First-principles data

PBE0-D3(BJ)//ωB97X-D3(BJ) gives the gas-phase abstraction Ir(EtCp)(CO)2 + O → Ir(cyclo[C(CHCH3)CHCHCHCH])(CO)2 + OH (remark: the same calculation in ωB97M-V missed its lab check on transition metals' reaction enthalpies) an enthalpy of reaction at 298 K of -69.4 kJ mol⁻¹.

LAK on r²SCAN geometries predicts that an O atom (bonded to 1 In and 2 Ga; 2.56 Å from the defect) at an O vacancy with one H 4.3 Å away (charge -1; as H on metal; the missing O was bonded to 1 In and 2 Ga; the metals nearest to the vacant site are Ga at 1.6 Å, Ga at 1.7 Å, In at 1.8 Å, Ga at 2.7 Å and Ga at 4.2 Å) in amorphous ternary oxide containing indium and gallium in a mole ratio of 1 to 1 (remark: such values missed their lab check; a learned potential made the glass; metals trap two of the electrons, and in HSE06 such forms are almost never as stable as charge +1) has a C_Q(¹⁷O) of 5.76 MHz.

HSE06 on r²SCAN geometries gives BP (F-43m) with Si on 3.12% of the B sites (1.3×10²¹ cm⁻³) (periodic array of neutral dopants, at the undoped r2SCAN lattice, no spin-orbit coupling) (remark: not checked against measurements) an ε_F − ε_c for the undoped host with a jellium background at matched electron concentration of 0.312 eV.

HSE06 ΔSCF on r²SCAN geometries gives Al on Zr's site next to Si on Zr's site in monoclinic ZrO2 (P21/c) (charge -1, atom: O with 1 Si at 1.66 Å, 1 Al at 1.98 Å and 1 Zr at 2.19 Å, 1.7 Å from the defect) (remark: such values missed their lab check) an O 1s binding energy shift with respect to the corresponding site in the pristine bulk of 0.72 eV and an O 1s BE shift referenced to the mean over O sites in the pristine host of 0.47 eV.

r²SCAN+rVV10//rev-vdW-DF2 predicts that a cyclopentadienyl (Cp) adlayer on Ir(100) (1.19 nm² cell) (remark: not checked against measurements) has an integral formation energy per adsorbate at 0.8 nm⁻², CH₄(g)/H₂(g) references of 3.26 eV, an integral formation energy per adsorbate at 1.7 nm⁻², CH₄(g)/H₂(g) references of 3.32 eV, an integral formation energy per adsorbate at 2.5 nm⁻², CH₄(g)/H₂(g) references of 3.45 eV and an integral formation energy per adsorbate at 3.4 nm⁻², CH₄(g)/H₂(g) references of 3.51 eV.

r2SCAN gives interstitial P (Pᵢ) diffusion in titanium monosilicide (Pnma) (at the highest saddle for diffusion along [010], P next to 2 Ti and 2 Si) a d_min(P-Ti) of 2.15 Å, a d_min(P-Si) of 2.24 Å, a separation of the phosphorus atom from the closest ideal P-neighboring titanium lattice site of 1.59 Å and a phosphorus hopping distance of 2.57 Å.

r2SCAN gives interstitial hydrogen in amorphous indium tin oxide (In:Sn = 1:1) (charge -1, as a hydroxyl whose O is bonded to In at 2.19 Å, Sn at 2.26 Å, In at 2.29 Å, with the next O 1.63 Å from H) (remark: a learned potential made the glass; this method's wavenumbers just missed their lab check) a harmonic vibrational frequency of the O-H stretch of 2940 cm-1, an oxygen–hydrogen bond length of 1.005 Å and a q_Bader(H) of 0.62 e.

HSE06 gives an O vacancy with 2 N in place of 2 O beside it near the interface of Al2SiO5 on GaN(0001) (0.8 Å into the amorphous Al2SiO5 from interface 1, the Ga face, (0001), of GaN against Al2SiO5) (remark: one site in one model; its depth differs with its charge) a net magnetic moment (spin only) in charge state -2 of 0.00 μB.